First-principles data

Compound & Symmetry & Case & Theory & Median free path (heat carriers) [nm] & Median speed (heat carriers) [km/s] & Median lifetime (heat carriers) [ps] \\
\hline
KScS2 & No. 166 & evaluated at temperature T = 300 K & r²SCAN & 13 & 2.9 & 4.9 \\